Simulation summary

## monoclinic HfO2, tin–lutetium defect pair (Sn(Hf)–Lu(Hf))
HSE results
metastable E(-1/-2) - E_VBM: 5.01 eV
metastable E_CBM - E(-1/-2): 0.67 eV
metastable E(-2/-3) - E_VBM: 4.48 eV
metastable E_CBM - E(-2/-3): 1.21 eV

## MgCdTe2 (space group Pmc21), Li on Cd's site
r²SCAN+rVV10 with HSE06 band edges results
remark: further charges may be stable
E(0/-1) - E_VBM: 0.34 eV
E_CBM - E(0/-1): 2.07 eV